crystal & space group & system & functional & remark & result \\
\hline
WPN & P3m1 & interstitial H & r2SCAN, against HSE06's band edges & - & depth of the donor charge transition level from the CBM 0.16 eV; acceptor level above the VBM 0.90 eV; deepest defect transition level, from the nearer of the VBM and CBM 0.16 eV; formation energy of H_i⁺ at the VBM 1.91 eV \\
Cs3Ta2As4O12Cl & P21/m & Ge on As's site & r2SCAN, against HSE06's band edges & - & depth of the donor charge transition level from the CBM 2.15 eV; acceptor level above the VBM 2.28 eV; deepest defect transition level, from the nearer of the VBM and CBM 2.15 eV \\
CdBeTe2 & I-42d & interstitial H & r2SCAN, against HSE06's band edges & - & depth of the donor charge transition level from the CBM 1.67 eV; acceptor level above the VBM 0.99 eV; deepest defect transition level, from the nearer of the VBM and CBM 0.99 eV; formation energy of H_i⁺ at the VBM 1.13 eV \\
normal spinel magnesium aluminum oxide & - & interstitial Na & a hydrogen-like model (on r2SCAN's band mass) & a hydrogen-like estimate & depth of the donor charge transition level from the CBM 0.09 eV; deepest defect transition level, from the nearer of the VBM and CBM 0.09 eV \\